Computed values

Task: estimate the RPBE on rescaled r2SCAN geometries result for (111) cleavage with In replacing Cu atoms at the fracture plane in Cu (No. 225) (6.03 In atoms/nm² (1 per 3 primitive surface cells), charge-neutral supercell, cleaved between atomic layers 2.06 Å apart) (remark: the same calculation in r2SCAN missed its lab check).
Answer: change in the relaxed work of separation per In atom (its segregation energy from the crystal to the new surface, negative if it embrittles) -1.02 eV and relative change in the relaxed work of separation (from the pure crystal's) -42.0 %